DFT results

Compound	Case	Functional	Remark	Thermochemical threshold energy at 0 K [eV]
gas-phase dissociative electron attachment e⁻ + HfCl3(acac) → HfCl2(acac) + Cl⁻	acac: acetylacetonato	PBE0-D3(BJ)//ωB97X-D3(BJ)	not checked against measurements	0.69